DFT results

Compound; Symmetry; Functional; Volume [Å³/atom]
gamma-InSe; -; PET-MAD-S 1.6+D3(BJ) (machine-learned potential); 29
NbWCN; Pmm2; PBE; 11